Simulation summary

Crystal	Space group	System	Method	Remark	Result
Ca2LaBiO6	R-3	(11-20) surface, 12.0 Å film	HISS+SOC	-	calculated band gap 3.95 eV
LaCe3In2Ge4	Amm2	-	MACE-MPA-0 (machine-learned potential)	-	shear modulus (Hill average) 30.37 GPa; Young's modulus (Hill average) 77.92 GPa; highest zone-centre vibration of the computed cell 200.8 cm⁻¹; energy of mixing from La2InGe2 and Ce2InGe2 in the P4/mbm structure 3.206 meV/atom; Poisson's ratio (Hill average) 0.283; longitudinal speed of sound in a polycrystal 3.746 km/s
Zn2Sn2PAs3	P1	-	DFT (PBEsol)	-	volume 24.3 Å³ per atom
In6PSb5	C2/m	(110) surface, slab thickness = 7.9 Å	HSE06 hybrid DFT	doubtful: this k-mesh is coarse for a metal	electron affinity 3.88 eV